r2SCAN meta-GGA run on ordered Sn0.5Ge0.5I2 [P2/m, no. 10] finished: effective hole mass mh* along the direction of largest mass = 2.16 m_e, splitting between the top two valence bands at the VBM = 0.92 eV, smallest vertical gap to the next band up among states near the conduction band edge = 0.40 eV, minimum splitting between the top two valence bands near the VBM = 0.41 eV, abs(Ec↑ − Ec↓) = 0.00 eV, splitting between the spin-up and spin-down valence band maxima = 0.00 eV
r2SCAN meta-GGA run on Sr2ZnP2 [Pmmn] finished: effective hole mass mh* along the direction of largest mass = 2.72 m_e, splitting between the top two valence bands at the VBM = 0.45 eV, smallest vertical gap to the next band up among states near the conduction band edge = 0.00 eV, minimum splitting between the top two valence bands near the VBM = 0.31 eV, abs(Ec↑ − Ec↓) = 0.00 eV, splitting between the spin-up and spin-down valence band maxima = 0.00 eV
r2SCAN meta-GGA run on SrZn2P2 [P-3m1, no. 164] finished: effective hole mass mh* along the direction of largest mass = 0.71 m_e, splitting between the top two valence bands at the VBM = 0.00 eV, smallest vertical gap to the next band up among states near the conduction band edge = 1.75 eV, minimum splitting between the top two valence bands near the VBM = 0.00 eV, abs(Ec↑ − Ec↓) = 0.00 eV, splitting between the spin-up and spin-down valence band maxima = 0.00 eV
r²SCAN+rVV10 run on Ag2PtBr6 [P-3, no. 147] finished: effective hole mass mh* along the direction of largest mass = 2.72 m_e, splitting between the top two valence bands at the VBM = 0.00 eV, smallest vertical gap to the next band up among states near the conduction band edge = 0.00 eV, minimum splitting between the top two valence bands near the VBM = 0.00 eV, m*_max (electrons and holes, all directions) = 2.99 m_e, larger of the electron and hole density-of-states effective masses = 5.88 m_e
r²SCAN+rVV10 run on Zr2Ir2SbAs [P-4m2, no. 115] finished: effective hole mass mh* along the direction of largest mass = 0.56 m_e, splitting between the top two valence bands at the VBM = 0.00 eV, smallest vertical gap to the next band up among states near the conduction band edge = 0.50 eV, minimum splitting between the top two valence bands near the VBM = 0.00 eV, average effective mass of the heavier carrier = 0.56 m_e
r²SCAN+rVV10 run on Hg3As4O12 [P-31m, no. 162] finished: effective hole mass mh* along the direction of largest mass = 1.97 m_e, splitting between the top two valence bands at the VBM = 0.45 eV, smallest vertical gap to the next band up among states near the conduction band edge = 2.01 eV, minimum splitting between the top two valence bands near the VBM = 0.35 eV, abs(Ec↑ − Ec↓) = 0.00 eV, splitting between the spin-up and spin-down valence band maxima = 0.00 eV
r²SCAN+rVV10 run on RbHgSeBr [C2221, no. 20] (remark: or more) finished: effective hole mass mh* along the direction of largest mass = 50 m_e
r2SCAN meta-GGA run on AcGaGeO5 [Pbam, no. 55] finished: effective hole mass mh* along the direction of largest mass = 4.58 m_e, splitting between the top two valence bands at the VBM = 0.18 eV, smallest vertical gap to the next band up among states near the conduction band edge = 2.07 eV, minimum splitting between the top two valence bands near the VBM = 0.03 eV, abs(Ec↑ − Ec↓) = 0.00 eV, splitting between the spin-up and spin-down valence band maxima = 0.00 eV
r²SCAN+rVV10 run on Rb2CrSe2 [Immm, no. 71] (remark: or more) finished: effective hole mass mh* along the direction of largest mass = 50 m_e
r2SCAN meta-GGA run on CaLu2H4O2 [Imm2, no. 44] finished: effective hole mass mh* along the direction of largest mass = 1.01 m_e, splitting between the top two valence bands at the VBM = 1.59 eV, smallest vertical gap to the next band up among states near the conduction band edge = 0.83 eV, minimum splitting between the top two valence bands near the VBM = 1.42 eV
r2SCAN meta-GGA run on CaMn2Bi2 [P21/m] finished: effective hole mass mh* along the direction of largest mass = 2.64 m_e, splitting between the top two valence bands at the VBM = 0.76 eV, smallest vertical gap to the next band up among states near the conduction band edge = 0.08 eV, minimum splitting between the top two valence bands near the VBM = 0.03 eV
a calculation of effective masses (r²SCAN on HSE06's structure, without spin-orbit coupling) run on AlSnAsO6 [P312, no. 149] finished: effective hole mass mh* along the direction of largest mass = 13.84 m_e, splitting between the top two valence bands at the VBM = 0.36 eV, r2SCAN minimum direct CB1–CB2 splitting near the CBM = 4.92 eV, minimum splitting between the top two valence bands near the VBM = 0.05 eV
r2SCAN meta-GGA run on tetragonal inverse spinel Zn2GeO4 (remark: or more) finished: effective hole mass mh* along the direction of largest mass = 50 m_e
r2SCAN meta-GGA run on HgCdV4O12 [P-1] finished: effective hole mass mh* along the direction of largest mass = 5.66 m_e, splitting between the top two valence bands at the VBM = 0.31 eV, smallest vertical gap to the next band up among states near the conduction band edge = 0.11 eV, minimum splitting between the top two valence bands near the VBM = 0.29 eV, abs(Ec↑ − Ec↓) = 0.00 eV, splitting between the spin-up and spin-down valence band maxima = 0.00 eV
r2SCAN meta-GGA run on TlAlO2 [Pnma, no. 62] finished: effective hole mass mh* along the direction of largest mass = 5.39 m_e, splitting between the top two valence bands at the VBM = 0.04 eV, smallest vertical gap to the next band up among states near the conduction band edge = 0.00 eV, minimum splitting between the top two valence bands near the VBM = 0.00 eV
r²SCAN+rVV10 run on SrMgH4 [Cmc21] finished: effective hole mass mh* along the direction of largest mass = 0.94 m_e, splitting between the top two valence bands at the VBM = 1.34 eV, smallest vertical gap to the next band up among states near the conduction band edge = 0.55 eV, minimum splitting between the top two valence bands near the VBM = 1.06 eV
r2SCAN meta-GGA run on ZnP4 [P41212, no. 92] finished: effective hole mass mh* along the direction of largest mass = 1.03 m_e, splitting between the top two valence bands at the VBM = 0.24 eV, smallest vertical gap to the next band up among states near the conduction band edge = 0.00 eV, minimum splitting between the top two valence bands near the VBM = 0.00 eV, abs(Ec↑ − Ec↓) = 0.00 eV, splitting between the spin-up and spin-down valence band maxima = 0.00 eV
r2SCAN meta-GGA run on CaSnN2 [R-3m] finished: effective hole mass mh* along the direction of largest mass = 0.89 m_e, splitting between the top two valence bands at the VBM = 0.48 eV, minimum vertical separation between the two lowest conduction bands near the CBM = 2.24 eV, minimum splitting between the top two valence bands near the VBM = 0.00 eV, abs(Ec↑ − Ec↓) = 0.00 eV, splitting between the spin-up and spin-down valence band maxima = 0.00 eV
r²SCAN+rVV10 run on ordered Sn0.5Ge0.5Te [R3m, no. 160] finished: effective hole mass mh* along the direction of largest mass = 0.28 m_e, splitting between the top two valence bands at the VBM = 0.81 eV, smallest vertical gap to the next band up among states near the conduction band edge = 0.06 eV, minimum splitting between the top two valence bands near the VBM = 0.69 eV, valence-band complexity factor = 6.0
r²SCAN+rVV10 run on RbK2Au3Sb2 [R-3m, no. 166] finished: effective hole mass mh* along the direction of largest mass = 0.68 m_e, splitting between the top two valence bands at the VBM = 0.42 eV, smallest vertical gap to the next band up among states near the conduction band edge = 0.74 eV, minimum splitting between the top two valence bands near the VBM = 0.00 eV
a calculation of effective masses (r²SCAN on HSE06+D3's structure, without spin-orbit coupling) run on La3GeI5 [P21/m, no. 11] (remark: or more) finished: effective hole mass mh* along the direction of largest mass = 50 m_e
r²SCAN+rVV10 run on KInS2 [R-3m, no. 166] finished: effective hole mass mh* along the direction of largest mass = 5.62 m_e, splitting between the top two valence bands at the VBM = 0.47 eV, smallest vertical gap to the next band up among states near the conduction band edge = 1.95 eV, minimum splitting between the top two valence bands near the VBM = 0.00 eV
r²SCAN+rVV10 run on LiLuNiSn [F-43m, no. 216] finished: effective hole mass mh* along the direction of largest mass = 0.30 m_e, splitting between the top two valence bands at the VBM = 0.90 eV, smallest vertical gap to the next band up among states near the conduction band edge = 1.22 eV, minimum splitting between the top two valence bands near the VBM = 0.38 eV, complexity factor Nv*K* for electrons = 13.9
a calculation of effective masses (r²SCAN on HSE06's structure, without spin-orbit coupling) run on AcGaO3 [Cmcm, no. 63] (remark: or more) finished: effective hole mass mh* along the direction of largest mass = 50 m_e